DFT results

formula & system & theory & remark & BDE at 0 K [eV] \\
\hline
removal of one oxygen atom from an isolated IrOCl molecule to leave IrCl & - & B2GP-PLYP-D3(BJ)//ωB97X-D3(BJ) & not checked against measurements & 5.59 \\
the gas-phase dissociation c-Si5H10 → H9Si5 (SMILES [SiH]1[SiH2][SiH2][SiH2][SiH2]1) + H & parent molecule: cyclopentasilane & CCSD(T)//ωB97X-D3(BJ) & not checked against measurements & 3.64 \\
the gas-phase dissociation Ga(SH)3 → Ga(SH)2 + SH & - & B2GP-PLYP-D3(BJ)//ωB97X-D3(BJ) & not checked against measurements & 3.44 \\
gas-phase dissociation GeMeCl2 → GeMeCl + Cl & - & r2SCAN-D4//ωB97X-D3(BJ) & not checked against measurements & 2.83 \\
reaction Ga(SiH3)2(g) → Ga(SiH3)(g) + SiH3(g) & - & B2GP-PLYP-D3(BJ)//ωB97X-D3(BJ) & not checked against measurements & 1.48 \\
the gas-phase dissociation HfF(NH2) → Hf(NH2) + F & - & PBE0-D3(BJ)//ωB97X-D3(BJ) & not checked against measurements; the spin-orbit correction may lower a closed shell slightly too much & 6.71 \\
gas-phase dissociation RuMe → Ru + CH3 & - & CCSD(T)//ωB97X-D3(BJ) & not checked against measurements; an atom's spin-orbit lowering may be too small & 2.23 \\
removal of one fluorine atom from an isolated SiF2I2 molecule to leave SiFI2 & - & B2GP-PLYP-D3(BJ)//ωB97X-D3(BJ) & not checked against measurements & 6.37 \\
the gas-phase dissociation ZnCpCl → ZnCp + Cl & - & B2GP-PLYP-D3(BJ)//ωB97X-D3(BJ) & not checked against measurements & 4.29 \\
the gas-phase dissociation CoCp(N2) → Co(N2) + Cp & - & PBE0-D3(BJ)//ωB97X-D3(BJ) & not checked against measurements; a ground state's spin is unsure & 3.69 \\
the gas-phase dissociation iPr → CH3CH + CH3 & parent molecule: isopropyl radical & B2GP-PLYP-D3(BJ)//ωB97X-D3(BJ) & not checked against measurements; a ground state's spin is unsure & 4.13 \\
the gas-phase dissociation Ga(iPr)3 → Ga(iPr)2 + iPr & - & r2SCAN-D4//ωB97X-D3(BJ) & not checked against measurements & 2.45 \\
the gas-phase dissociation Re(OH)4 → Re(OH)3 + OH & - & r2SCAN-D4//ωB97X-D3(BJ) & not checked against measurements & 3.44 \\
reaction Zr(NCO)4(g) → Zr(NCO)3(g) + NCO(g) & - & B2GP-PLYP-D3(BJ)//ωB97X-D3(BJ) & not checked against measurements & 5.33 \\
the gas-phase dissociation As2H4 → AsH2AsH + H & parent molecule: diarsane & CCSD(T)//ωB97X-D3(BJ) & not checked against measurements & 3.05 \\
gas-phase dissociation NEtMe2 → NMe2 + C2H5 & parent molecule: ethyldimethylamine & ωB97M-V//ωB97X-D3(BJ) & not checked against measurements & 3.25 \\
removal of one hydrogen atom from an isolated SiH2(C2H4) molecule to leave SiH(C2H4) & - & ωB97M-V//ωB97X-D3(BJ) & not checked against measurements & 3.93 \\
gas-phase dissociation Mg(iPr)Cl → MgCl + iPr & - & ωB97M-V//ωB97X-D3(BJ) & not checked against measurements & 2.24 \\
removal of one iodine atom from an isolated CuI2 molecule to leave CuI & - & B2GP-PLYP-D3(BJ)//ωB97X-D3(BJ) & not checked against measurements; the double hybrid and the other functionals disagree & 0.70 \\
the gas-phase dissociation PtCl(CO) → Pt(CO) + Cl & - & r2SCAN-D4//ωB97X-D3(BJ) & not checked against measurements & 3.18 \\
homolytic Rh–allyl bond cleavage in gas-phase Rh(allyl) & - & PBE0-D3(BJ)//ωB97X-D3(BJ) & not checked against measurements; a ground state's spin is unsure; an atom's spin-orbit lowering may be too small & 2.88 \\
the gas-phase dissociation Mg(thd) → Mg + thd & thd: 2,2,6,6-tetramethyl-3,5-heptanedionato & PBE0-D3(BJ)//ωB97X-D3(BJ) & not checked against measurements & 3.43 \\
gas-phase dissociation Ir(MeCp)(C2H4) → Ir(MeCp) + C2H4 & - & ωB97M-V//ωB97X-D3(BJ) & not checked against measurements & 2.97 \\
reaction Ir(OAc)2(g) → Ir(OAc)(g) + OAc(g) & - & PBE0-D3(BJ)//ωB97X-D3(BJ) & not checked against measurements; a ground state's spin is unsure & 4.96 \\
removal of one chlorine atom from an isolated NbF2Cl molecule to leave NbF2 & - & CCSD(T)//ωB97X-D3(BJ) & not checked against measurements & 4.33 \\
the gas-phase dissociation TiEt → Ti + C2H5 & - & B2GP-PLYP-D3(BJ)//ωB97X-D3(BJ) & not checked against measurements; a ground state's spin is unsure & 1.74 \\
removal of one oxygen atom from an isolated MoO2F2 molecule to leave MoOF2 & - & CCSD(T)//ωB97X-D3(BJ) & not checked against measurements; some of this molecule's thresholds have a large triples correction & 6.43 \\
gas-phase dissociation InMeBr2 → InBr2 + CH3 & - & B2GP-PLYP-D3(BJ)//ωB97X-D3(BJ) & not checked against measurements & 2.52 \\
removal of one oxygen atom from an isolated SiOBr2 molecule to leave SiBr2 & - & CCSD(T)//ωB97X-D3(BJ) & not checked against measurements & 5.46 \\
the gas-phase dissociation Rh(allyl)(CO) → Rh(CO) + allyl & - & ωB97M-V//ωB97X-D3(BJ) & not checked against measurements; unsure, as CCSD(T) disagrees & 2.71 \\
gas-phase dissociation Se(vinyl)2 → Se(vinyl) + C2H3 & - & CCSD(T)//ωB97X-D3(BJ) & not checked against measurements & 3.03 \\
reaction InCl2(OCH2CF3)(g) → InCl2(g) + OCH2CF3(g) & - & PBE0-D3(BJ)//ωB97X-D3(BJ) & not checked against measurements & 2.89 \\